crystal  symmetry  case  expt.  functional  result
A15 Mo3Si  Pm-3n  -  density 8.97 g/cm³ (A15, X-ray)  DFT (r2SCAN)  density 9.00 g/cm³; cohesive energy 5.72 eV/atom; states at Fermi level 0.437 per eV per atom
Cd2GaBi5  Cm  -  -  DFT (PBEsol)  density 9.72 g/cm³; energy above competing phases 81 meV/atom; states at Fermi level 0.36 per eV per atom
Sc$_4$TaRu$_5$  P4/mmm  -  -  r2SCAN+rVV10  density 8.98 g/cm³; energy above competing phases 19 meV/atom; cohesive energy 6.48 eV/atom; states at Fermi level 0.49 per eV per atom
CaAcIn  P6$_3$/mmc  -  -  DFT (PBEsol)  density 6.33 g/cm³; energy above competing phases -41 meV/atom; states at Fermi level 0.16 per eV per atom
Sc$_3$Ru$_2$Zn  P4/mmm  -  -  DFT (r2SCAN)  density 6.52 g/cm³; energy above competing phases 1 meV/atom; cohesive energy 4.93 eV/atom; states at Fermi level 0.63 per eV per atom
Zn$_2$GeTe$_4$  I-4  -  -  r2SCAN+rVV10  density 5.72 g/cm³; energy above competing phases 15 meV/atom; cohesive energy 2.80 eV/atom
Y$_4$Al$_4$O$_{11}$  P1  -  -  DFT (r2SCAN)  density 5.23 g/cm³; energy above competing phases 82 meV/atom; cohesive energy 6.72 eV/atom
YPt$_7$Sb$_2$  I4/mmm  -  -  DFT (r2SCAN)  density 15.22 g/cm³; cohesive energy 5.51 eV/atom; states at Fermi level 0.27 per eV per atom
FeNbS$_3$  P2$_1$/m  -  -  r2SCAN+rVV10  density 4.19 g/cm³; energy above competing phases 90 meV/atom; cohesive energy 5.10 eV/atom
Tm5Ni2Bi  I4/mcm  -  -  DFT (r2SCAN)  density 10.32 g/cm³; energy above competing phases 14 meV/atom; states at Fermi level 0.87 per eV per atom
hcp Hf  P63/mmc  -  density 13.3 g/cm³ (hcp (A3 type), 293 K, X-ray density), cohesive energy 618.4 kJ/mol (sublimation enthalpy to atoms)  DFT (r2SCAN)  density 13.32 g/cm³; energy above competing phases 0 meV/atom; cohesive energy 6.43 eV/atom; states at Fermi level 0.62 per eV per atom
Ni  -  -  density 8.9 g/cm³ (cubic, 293 K), cohesive energy 429 kJ/mol (heat of atomisation)  r2SCAN+rVV10  density 9.36 g/cm³; energy above competing phases 0 meV/atom; cohesive energy 4.91 eV/atom; states at Fermi level 1.16 per eV per atom
LaMg$_2$ZnP$_3$  P6$_3$/mmc  -  -  DFT (r2SCAN)  density 3.62 g/cm³; energy above competing phases -4 meV/atom; cohesive energy 3.71 eV/atom
Ba$_8$SrAu$_4$RuO$_{16}$  Cm  -  -  DFT (r2SCAN)  density 7.39 g/cm³; energy above competing phases 173 meV/atom; cohesive energy 4.67 eV/atom
NaCuSe$_2$  Pnnm  -  -  DFT (r2SCAN)  density 4.51 g/cm³; energy above competing phases 13 meV/atom; cohesive energy 3.11 eV/atom
NiCd  P4/mmm  -  -  DFT (r2SCAN)  density 9.70 g/cm³; energy above competing phases 98 meV/atom; cohesive energy 2.78 eV/atom; states at Fermi level 0.37 per eV per atom
HfTaCO  Pnma  no spin  -  DFT (r2SCAN)  density 13.91 g/cm³; cohesive energy 7.73 eV/atom; states at Fermi level 0.359 per eV per atom
La12Ni6Pb  Im-3  -  -  DFT (r2SCAN)  density 6.85 g/cm³; energy above competing phases -9 meV/atom; cohesive energy 4.41 eV/atom; states at Fermi level 1.11 per eV per atom
Ni$_3$Pt$_4$  R3  -  -  DFT (r2SCAN)  density 16.70 g/cm³; energy above competing phases 48 meV/atom; cohesive energy 5.32 eV/atom; states at Fermi level 0.98 per eV per atom
TaCoCa2O6  P2_1/m  -  -  r2SCAN+U  density 5.95 g/cm³; energy above competing phases 37 meV/atom
MgZr$_4$C$_3$  R-3m  -  -  DFT (r2SCAN)  density 5.50 g/cm³; energy above competing phases 16 meV/atom; cohesive energy 6.71 eV/atom; states at Fermi level 0.30 per eV per atom
AcSnO  P4/nmm  -  -  DFT (r2SCAN)  density 7.84 g/cm³; energy above competing phases -66 meV/atom; cohesive energy 5.52 eV/atom; states at Fermi level 0.22 per eV per atom
NdB  R-3m  -  -  r2SCAN+D4  density 6.78 g/cm³; energy above competing phases 110 meV/atom; states at Fermi level 0.53 per eV per atom
CuSn$_2$Sb$_3$  Cc  -  -  r2SCAN+rVV10  density 5.90 g/cm³; energy above competing phases 39 meV/atom; cohesive energy 3.21 eV/atom; states at Fermi level 0.05 per eV per atom